Relaxed structures from a DFT study of Mn on Ga's site at the threading edge (a-type) dislocation in GaN (P63mc)

They can include metastable forms and reference structures, such as a clean host or a free molecule. Learned potentials proposed many of the starting structures, and made any amorphous part.

The defect in the dipole's cell (Ga339MnN340, charge -1, net moment 5 μB), relaxed in r2SCAN:
680
Lattice="27.1075 0 -0.0001 1.6682 27.6389 -0.0003 0 0 10.3674" pbc="T T T"
Ga 22.84 0.232 0.001
Ga 16.119 0.284 0.002
Ga 26.236 0.378 0
Ga 12.719 0.478 0.001
Ga 2.538 0.552 0
Ga 5.941 0.693 0
Ga 9.314 0.666 0.001
Ga 17.84 2.934 -0.001
Ga 21.155 2.906 -0.001
Ga 14.497 3.057 -0.001
Ga 11.095 3.263 -0.001
Ga 7.634 3.455 0
Ga 18.026 8.417 -0.001
Ga 14.934 8.545 0
Ga 11.92 8.752 -0.001
Ga 4.519 17.373 -0.001
Ga 7.613 17.425 -0.001
Ga 10.703 17.377 0
Ga 12.336 20.102 -0.001
Ga 6.031 20.168 -0.001
Ga 9.193 20.174 0
Ga 19.458 25.129 0.001
Ga 22.823 25.105 0.001
Ga 16.015 25.34 0
Ga 26.273 25.278 0
Ga 2.574 25.457 -0.001
Ga 12.623 25.531 -0.001
Ga 5.945 25.588 -0.001
Ga 9.281 25.618 -0.001
Ga 21.163 19.255 0.107
N 18.025 8.424 1.948
N 21.158 8.379 1.948
N 24.297 8.429 1.947
N 14.929 8.56 1.948
N 27.403 8.572 1.946
N 3.318 8.796 1.937
N 11.912 8.775 1.94
N 6.134 9.193 1.888
N 9.095 9.173 1.892
N 19.625 11.173 1.938
N 22.693 11.171 1.938
N 16.585 11.303 1.94
N 25.74 11.302 1.939
N 1.626 11.533 1.938
N 13.596 11.526 1.94
N 4.561 11.827 1.923
N 10.666 11.815 1.925
N 7.618 11.94 1.92
N 21.158 13.917 1.925
N 18.142 14.029 1.93
N 24.179 14.017 1.928
N 15.173 14.283 1.939
N 27.151 14.277 1.937
N 3.022 14.522 1.935
N 12.2 14.52 1.936
N 6.072 14.658 1.933
N 9.157 14.657 1.934
N 19.672 16.709 1.909
N 22.646 16.691 1.907
N 16.748 17.033 1.935
N 25.572 17.014 1.933
N 1.459 17.241 1.937
N 13.757 17.252 1.939
N 4.515 17.383 1.94
N 7.613 17.432 1.941
N 10.708 17.388 1.941
N 21.166 19.465 1.917
N 18.416 19.775 1.928
N 23.902 19.752 1.925
N 26.897 19.947 1.934
N 15.417 19.973 1.937
N 2.885 20.086 1.943
N 12.33 20.106 1.945
N 6.033 20.165 1.946
N 9.191 20.173 1.947
N 19.482 0.168 1.968
N 22.84 0.204 1.968
N 16.12 0.258 1.97
N 26.238 0.346 1.964
N 2.538 0.52 1.965
N 12.719 0.451 1.968
N 9.314 0.645 1.972
N 5.941 0.671 1.971
N 17.839 2.916 1.964
N 21.154 2.888 1.963
N 24.485 2.949 1.962
N 14.497 3.034 1.966
N 0.752 3.085 1.963
N 11.095 3.234 1.97
N 4.169 3.272 1.968
N 7.634 3.446 1.983
N 19.528 5.624 1.958
N 22.787 5.631 1.957
N 16.264 5.696 1.96
N 26.069 5.716 1.959
N 12.961 5.848 1.965
N 2.287 5.876 1.963
N 5.703 6.149 1.974
N 9.558 6.12 1.976
N 17.557 22.537 1.967
N 24.731 22.5 1.965
N 14.18 22.746 1.958
N 28.125 22.697 1.955
N 4.332 22.833 1.955
N 7.613 22.892 1.956
N 10.886 22.864 1.957
N 19.437 25.108 1.978
N 22.847 25.083 1.978
N 26.283 25.249 1.964
N 16.007 25.315 1.966
N 2.577 25.426 1.96
N 12.62 25.509 1.964
N 5.944 25.564 1.962
N 9.28 25.597 1.964
N 21.137 22.296 2.086
Ga 19.49 2.013 2.593
Ga 22.827 2.046 2.593
Ga 16.148 2.103 2.594
Ga 26.198 2.18 2.593
Ga 12.761 2.293 2.596
Ga 2.495 2.357 2.595
Ga 5.926 2.53 2.599
Ga 9.335 2.504 2.599
Ga 21.157 4.727 2.592
Ga 17.879 4.756 2.592
Ga 24.445 4.785 2.592
Ga 0.661 4.918 2.592
Ga 14.579 4.872 2.593
Ga 4.055 5.109 2.596
Ga 11.204 5.073 2.598
Ga 7.644 5.31 2.636
Ga 16.431 7.533 2.594
Ga 19.577 7.462 2.593
Ga 22.742 7.469 2.593
Ga 25.898 7.552 2.593
Ga 1.9 7.698 2.594
Ga 13.332 7.674 2.595
Ga 4.911 7.909 2.593
Ga 10.319 7.886 2.595
Ga 21.159 10.212 2.591
Ga 18.069 10.26 2.592
Ga 24.253 10.264 2.592
Ga 15.021 10.402 2.593
Ga 27.308 10.411 2.591
Ga 3.196 10.636 2.588
Ga 12.03 10.62 2.589
Ga 6.113 10.982 2.588
Ga 9.114 10.968 2.589
Ga 19.623 12.997 2.587
Ga 22.694 12.995 2.587
Ga 16.589 13.138 2.588
Ga 25.734 13.135 2.587
Ga 1.607 13.378 2.587
Ga 13.614 13.373 2.588
Ga 4.579 13.639 2.59
Ga 10.645 13.63 2.59
Ga 7.614 13.74 2.59
Ga 21.155 15.725 2.578
Ga 24.192 15.838 2.579
Ga 18.127 15.852 2.58
Ga 15.186 16.132 2.586
Ga 27.137 16.123 2.585
Ga 3.022 16.351 2.589
Ga 12.197 16.351 2.59
Ga 6.075 16.478 2.591
Ga 9.151 16.477 2.591
Ga 19.707 18.522 2.557
Ga 22.613 18.5 2.554
Ga 16.854 18.887 2.583
Ga 25.461 18.864 2.581
Ga 1.373 19.078 2.586
Ga 13.839 19.091 2.588
Ga 4.476 19.213 2.589
Ga 10.746 19.22 2.59
Ga 7.613 19.261 2.59
Ga 19.254 21.499 2.571
Ga 23.025 21.466 2.571
Ga 26.488 21.75 2.573
Ga 15.807 21.782 2.575
Ga 2.709 21.91 2.583
Ga 12.502 21.934 2.585
Ga 5.986 21.996 2.587
Ga 9.241 22.005 2.587
Ga 21.139 24.155 2.595
Ga 24.6 24.326 2.582
Ga 17.681 24.367 2.582
Ga 28.021 24.522 2.586
Ga 14.275 24.579 2.587
Ga 4.287 24.666 2.588
Ga 7.617 24.729 2.589
Ga 10.932 24.701 2.589
Ga 22.83 26.935 2.591
Ga 19.458 26.961 2.591
Ga 26.233 27.082 2.591
Ga 16.054 27.154 2.592
Ga 2.535 27.259 2.592
Ga 5.933 27.407 2.592
Ga 9.29 27.444 2.593
Ga 12.652 27.353 2.592
Ga 7.608 8.454 2.718
N 21.159 4.745 4.55
N 24.444 4.806 4.549
N 16.438 7.53 4.539
N 19.579 7.463 4.54
N 22.741 7.471 4.54
N 25.891 7.551 4.538
N 1.881 7.688 4.532
N 13.349 7.662 4.535
N 4.874 7.883 4.522
N 10.352 7.86 4.526
N 7.606 8.159 4.511
N 18.063 10.247 4.534
N 21.159 10.203 4.533
N 24.258 10.252 4.533
N 15.012 10.381 4.534
N 27.316 10.392 4.532
N 3.205 10.616 4.528
N 12.02 10.597 4.53
N 6.128 10.94 4.505
N 9.098 10.923 4.508
N 19.614 12.978 4.524
N 22.701 12.977 4.524
N 16.571 13.113 4.527
N 25.752 13.111 4.526
N 13.595 13.348 4.531
N 1.625 13.353 4.529
N 4.595 13.615 4.523
N 10.628 13.604 4.524
N 7.614 13.718 4.519
N 21.154 15.696 4.507
N 18.105 15.819 4.513
N 24.212 15.806 4.511
N 15.172 16.104 4.529
N 27.151 16.097 4.527
N 3.035 16.331 4.53
N 12.184 16.329 4.531
N 6.08 16.463 4.53
N 9.146 16.462 4.53
N 22.641 18.441 4.47
N 19.675 18.462 4.473
N 25.464 18.834 4.521
N 16.851 18.855 4.525
N 1.375 19.062 4.534
N 13.837 19.073 4.536
N 4.478 19.205 4.537
N 10.744 19.21 4.538
N 7.614 19.256 4.538
N 15.795 21.788 4.548
N 26.5 21.759 4.546
N 2.711 21.921 4.547
N 12.5 21.94 4.548
N 5.987 22.006 4.547
N 9.242 22.013 4.547
N 19.491 2.042 4.558
N 16.145 2.133 4.558
N 22.831 2.077 4.556
N 26.2 2.214 4.554
N 12.756 2.326 4.561
N 2.497 2.392 4.559
N 9.331 2.529 4.569
N 5.928 2.555 4.569
N 17.882 4.774 4.551
N 0.656 4.941 4.551
N 14.583 4.892 4.554
N 4.051 5.136 4.56
N 11.206 5.099 4.562
N 7.639 5.323 4.595
N 19.19 21.515 4.571
N 23.093 21.483 4.569
N 21.136 24.21 4.591
N 17.669 24.408 4.556
N 24.609 24.369 4.554
N 14.268 24.606 4.554
N 28.027 24.556 4.551
N 4.291 24.691 4.552
N 7.618 24.749 4.552
N 10.929 24.721 4.553
N 19.452 26.999 4.563
N 22.833 26.972 4.562
N 26.239 27.122 4.556
N 16.045 27.191 4.559
N 2.54 27.295 4.555
N 5.936 27.436 4.558
N 12.645 27.383 4.56
N 9.289 27.469 4.559
Ga 19.481 0.188 5.187
Ga 22.838 0.228 5.185
Ga 16.12 0.282 5.185
Ga 26.235 0.377 5.184
Ga 12.719 0.478 5.184
Ga 2.538 0.552 5.184
Ga 5.941 0.692 5.184
Ga 9.315 0.665 5.184
Ga 17.84 2.933 5.184
Ga 21.154 2.905 5.183
Ga 24.484 2.971 5.182
Ga 0.749 3.113 5.182
Ga 14.498 3.056 5.183
Ga 4.168 3.305 5.182
Ga 11.095 3.263 5.183
Ga 7.634 3.454 5.184
Ga 19.53 5.631 5.181
Ga 22.786 5.64 5.181
Ga 16.27 5.702 5.18
Ga 26.063 5.727 5.178
Ga 2.279 5.888 5.174
Ga 12.969 5.855 5.176
Ga 9.557 6.142 5.172
Ga 5.705 6.177 5.171
Ga 18.026 8.417 5.183
Ga 21.158 8.376 5.182
Ga 24.295 8.424 5.182
Ga 14.934 8.545 5.184
Ga 27.399 8.559 5.182
Ga 3.309 8.775 5.181
Ga 11.921 8.752 5.183
Ga 6.163 9.137 5.159
Ga 9.062 9.115 5.162
Ga 19.621 11.161 5.182
Ga 22.697 11.161 5.182
Ga 16.576 11.286 5.183
Ga 25.749 11.286 5.182
Ga 1.635 11.513 5.179
Ga 13.586 11.504 5.18
Ga 4.58 11.8 5.176
Ga 10.646 11.786 5.177
Ga 7.617 11.916 5.175
Ga 21.158 13.901 5.179
Ga 18.128 14.009 5.18
Ga 24.192 13.999 5.179
Ga 15.159 14.262 5.178
Ga 27.165 14.258 5.177
Ga 3.037 14.502 5.18
Ga 12.184 14.498 5.181
Ga 6.078 14.644 5.18
Ga 9.15 14.642 5.181
Ga 19.659 16.675 5.176
Ga 22.659 16.66 5.175
Ga 16.741 17.016 5.175
Ga 25.577 16.999 5.174
Ga 1.463 17.226 5.181
Ga 13.752 17.234 5.182
Ga 4.518 17.373 5.183
Ga 7.613 17.425 5.183
Ga 10.704 17.377 5.184
Ga 23.865 19.728 5.171
Ga 18.45 19.75 5.175
Ga 26.873 19.939 5.179
Ga 15.439 19.962 5.181
Ga 2.875 20.085 5.182
Ga 12.34 20.102 5.183
Ga 6.03 20.168 5.183
Ga 9.194 20.174 5.183
Ga 21.12 22.336 5.238
Ga 24.722 22.526 5.175
Ga 17.561 22.562 5.178
Ga 28.114 22.719 5.177
Ga 14.19 22.762 5.178
Ga 4.328 22.851 5.18
Ga 7.614 22.907 5.182
Ga 10.891 22.878 5.181
Ga 19.435 25.133 5.194
Ga 22.845 25.107 5.193
Ga 16.012 25.34 5.184
Ga 26.275 25.278 5.184
Ga 2.573 25.456 5.183
Ga 12.624 25.53 5.183
Ga 5.944 25.587 5.183
Ga 9.281 25.617 5.183
Ga 21.164 19.186 5.296
N 26.239 0.347 7.147
N 2.539 0.52 7.149
N 17.839 2.916 7.147
N 21.154 2.888 7.146
N 24.486 2.949 7.146
N 14.496 3.034 7.149
N 0.752 3.085 7.147
N 19.528 5.624 7.141
N 22.787 5.631 7.141
N 16.264 5.696 7.144
N 26.069 5.716 7.142
N 12.961 5.848 7.149
N 2.287 5.877 7.146
N 18.025 8.425 7.132
N 21.158 8.38 7.131
N 24.297 8.429 7.131
N 14.929 8.56 7.131
N 27.403 8.572 7.129
N 3.318 8.796 7.121
N 11.912 8.775 7.124
N 6.134 9.193 7.072
N 9.095 9.173 7.076
N 19.625 11.173 7.122
N 22.693 11.172 7.122
N 16.585 11.304 7.124
N 25.739 11.302 7.123
N 1.626 11.532 7.122
N 13.596 11.525 7.124
N 4.561 11.827 7.107
N 10.666 11.815 7.109
N 7.617 11.94 7.103
N 21.158 13.919 7.109
N 18.142 14.03 7.114
N 24.178 14.019 7.112
N 15.173 14.282 7.121
N 27.151 14.275 7.12
N 3.022 14.521 7.118
N 12.199 14.519 7.12
N 6.072 14.658 7.117
N 9.157 14.657 7.118
N 19.672 16.714 7.095
N 22.647 16.697 7.093
N 16.746 17.031 7.116
N 25.574 17.011 7.113
N 1.459 17.24 7.121
N 13.756 17.251 7.123
N 4.515 17.383 7.124
N 7.613 17.432 7.125
N 10.707 17.388 7.125
N 21.166 19.468 7.087
N 23.912 19.738 7.096
N 18.406 19.764 7.1
N 26.901 19.947 7.118
N 15.413 19.973 7.121
N 2.887 20.086 7.126
N 12.328 20.106 7.128
N 6.033 20.165 7.13
N 9.191 20.173 7.13
N 17.532 22.546 7.138
N 24.755 22.509 7.136
N 14.174 22.748 7.138
N 28.131 22.699 7.136
N 4.334 22.833 7.138
N 7.613 22.893 7.139
N 10.884 22.865 7.139
N 16.003 25.317 7.149
N 26.286 25.251 7.147
N 2.579 25.427 7.144
N 12.619 25.51 7.147
N 5.945 25.565 7.145
N 9.279 25.598 7.147
N 19.481 0.167 7.154
N 22.841 0.206 7.15
N 16.118 0.26 7.152
N 12.717 0.452 7.151
N 9.313 0.646 7.155
N 5.941 0.671 7.154
N 11.094 3.235 7.154
N 4.169 3.273 7.152
N 7.634 3.446 7.167
N 5.703 6.149 7.157
N 9.558 6.12 7.16
N 21.125 22.316 7.203
N 19.423 25.113 7.158
N 22.858 25.086 7.158
Ga 22.61 18.507 7.749
Ga 19.49 2.013 7.778
Ga 22.828 2.047 7.777
Ga 16.147 2.104 7.778
Ga 26.198 2.181 7.777
Ga 12.76 2.294 7.78
Ga 2.495 2.358 7.779
Ga 5.926 2.53 7.782
Ga 9.335 2.505 7.783
Ga 21.157 4.727 7.776
Ga 17.879 4.756 7.777
Ga 24.445 4.786 7.776
Ga 0.661 4.918 7.776
Ga 14.578 4.873 7.777
Ga 4.055 5.109 7.78
Ga 11.204 5.074 7.782
Ga 7.644 5.31 7.82
Ga 16.431 7.533 7.778
Ga 19.577 7.462 7.777
Ga 22.742 7.469 7.776
Ga 25.898 7.552 7.777
Ga 1.9 7.698 7.777
Ga 13.331 7.674 7.779
Ga 4.911 7.909 7.777
Ga 10.319 7.886 7.779
Ga 21.159 10.213 7.775
Ga 18.069 10.26 7.776
Ga 24.253 10.264 7.776
Ga 15.021 10.402 7.776
Ga 27.308 10.411 7.775
Ga 3.196 10.636 7.772
Ga 12.03 10.62 7.773
Ga 6.113 10.982 7.771
Ga 9.113 10.967 7.772
Ga 19.623 12.998 7.771
Ga 22.693 12.996 7.771
Ga 16.589 13.139 7.772
Ga 25.734 13.135 7.771
Ga 1.607 13.377 7.77
Ga 13.613 13.373 7.771
Ga 4.58 13.639 7.773
Ga 10.645 13.63 7.774
Ga 7.614 13.74 7.774
Ga 21.155 15.727 7.763
Ga 24.191 15.839 7.765
Ga 18.127 15.853 7.766
Ga 15.185 16.13 7.77
Ga 27.138 16.121 7.768
Ga 3.023 16.35 7.773
Ga 12.197 16.35 7.774
Ga 6.075 16.478 7.774
Ga 9.151 16.477 7.775
Ga 19.709 18.53 7.751
Ga 16.845 18.88 7.768
Ga 25.471 18.856 7.766
Ga 1.377 19.077 7.771
Ga 13.835 19.09 7.772
Ga 4.477 19.213 7.772
Ga 10.744 19.219 7.773
Ga 7.613 19.261 7.773
Ga 19.158 21.491 7.771
Ga 23.134 21.453 7.77
Ga 26.508 21.75 7.762
Ga 15.789 21.782 7.764
Ga 2.713 21.911 7.767
Ga 12.498 21.934 7.768
Ga 5.987 21.996 7.77
Ga 9.241 22.005 7.771
Ga 21.136 24.187 7.799
Ga 24.608 24.331 7.775
Ga 17.671 24.373 7.776
Ga 28.025 24.524 7.771
Ga 14.271 24.58 7.772
Ga 4.288 24.666 7.772
Ga 7.617 24.729 7.773
Ga 10.931 24.701 7.773
Ga 22.833 26.938 7.782
Ga 19.453 26.965 7.782
Ga 26.234 27.084 7.776
Ga 16.052 27.157 7.776
Ga 2.536 27.259 7.775
Ga 5.933 27.407 7.776
Ga 9.29 27.445 7.776
Ga 12.651 27.354 7.776
Ga 7.609 8.454 7.902
N 19.491 2.045 9.741
N 16.142 2.137 9.742
N 22.833 2.081 9.74
N 26.201 2.216 9.738
N 12.755 2.327 9.745
N 2.497 2.393 9.742
N 21.159 4.747 9.734
N 17.881 4.775 9.735
N 24.445 4.808 9.733
N 0.656 4.942 9.735
N 14.582 4.894 9.737
N 4.051 5.136 9.744
N 11.206 5.099 9.746
N 16.438 7.53 9.723
N 19.579 7.464 9.724
N 22.741 7.472 9.723
N 25.891 7.551 9.721
N 1.881 7.688 9.716
N 13.349 7.662 9.719
N 4.875 7.883 9.706
N 10.352 7.86 9.709
N 7.606 8.159 9.695
N 18.063 10.247 9.717
N 21.159 10.204 9.717
N 24.258 10.253 9.716
N 15.013 10.382 9.717
N 27.316 10.393 9.716
N 3.205 10.615 9.712
N 12.019 10.597 9.714
N 6.128 10.939 9.689
N 9.098 10.922 9.691
N 19.615 12.979 9.708
N 22.7 12.978 9.707
N 16.572 13.114 9.711
N 25.751 13.112 9.71
N 13.594 13.345 9.715
N 1.626 13.351 9.713
N 4.596 13.615 9.706
N 10.628 13.604 9.708
N 7.614 13.718 9.703
N 21.154 15.699 9.69
N 18.109 15.823 9.698
N 24.209 15.811 9.696
N 15.168 16.098 9.713
N 27.154 16.091 9.711
N 3.037 16.329 9.714
N 12.183 16.328 9.715
N 6.08 16.463 9.714
N 9.145 16.461 9.714
N 19.679 18.477 9.665
N 22.634 18.456 9.662
N 16.832 18.838 9.708
N 25.482 18.817 9.704
N 1.383 19.059 9.717
N 13.829 19.07 9.719
N 4.481 19.205 9.721
N 10.741 19.209 9.722
N 7.613 19.255 9.722
N 23.219 21.448 9.721
N 19.065 21.479 9.723
N 15.769 21.789 9.734
N 26.526 21.76 9.732
N 2.719 21.921 9.73
N 12.492 21.941 9.732
N 5.989 22.006 9.73
N 9.24 22.013 9.731
N 21.136 24.278 9.746
N 17.666 24.409 9.745
N 24.612 24.37 9.743
N 14.265 24.608 9.738
N 28.03 24.557 9.735
N 4.292 24.692 9.735
N 7.618 24.75 9.736
N 10.928 24.722 9.737
N 19.443 27.011 9.75
N 22.843 26.985 9.749
N 26.241 27.124 9.74
N 16.043 27.193 9.743
N 2.541 27.297 9.739
N 5.937 27.437 9.742
N 12.644 27.384 9.743
N 9.289 27.47 9.743
N 9.33 2.53 9.753
N 5.928 2.555 9.752
N 7.639 5.323 9.778
Ga 6.163 9.137 10.343
Ga 9.062 9.115 10.346
Mn 21.136 22.225 10.334
Ga 19.481 0.188 10.366
Ga 24.485 2.972 10.366
Ga 0.749 3.114 10.366
Ga 4.168 3.305 10.366
Ga 19.53 5.631 10.365
Ga 22.786 5.64 10.364
Ga 16.27 5.702 10.364
Ga 26.064 5.728 10.362
Ga 2.279 5.888 10.357
Ga 12.969 5.856 10.359
Ga 9.557 6.142 10.356
Ga 5.705 6.177 10.354
Ga 21.158 8.376 10.366
Ga 24.295 8.424 10.366
Ga 27.399 8.559 10.366
Ga 3.309 8.775 10.364
Ga 19.621 11.162 10.366
Ga 22.697 11.162 10.366
Ga 16.576 11.287 10.366
Ga 25.748 11.287 10.365
Ga 1.636 11.512 10.363
Ga 13.586 11.503 10.364
Ga 4.58 11.8 10.36
Ga 10.646 11.786 10.361
Ga 7.617 11.916 10.359
Ga 21.158 13.904 10.362
Ga 18.13 14.012 10.363
Ga 24.19 14.003 10.362
Ga 15.157 14.259 10.363
Ga 27.166 14.255 10.362
Ga 3.037 14.501 10.364
Ga 12.184 14.498 10.365
Ga 6.078 14.643 10.364
Ga 9.15 14.642 10.365
Ga 19.663 16.688 10.357
Ga 22.653 16.673 10.356
Ga 16.736 17.009 10.361
Ga 25.582 16.992 10.36
Ga 1.465 17.224 10.364
Ga 13.75 17.233 10.365
Ga 18.42 19.746 10.357
Ga 23.894 19.721 10.356
Ga 26.882 19.937 10.362
Ga 15.43 19.961 10.363
Ga 2.879 20.085 10.366
Ga 24.741 22.52 10.364
Ga 17.545 22.554 10.364
Ga 28.124 22.72 10.363
Ga 14.18 22.763 10.364
Ga 4.331 22.851 10.365
Ga 7.614 22.907 10.366
Ga 10.888 22.878 10.366
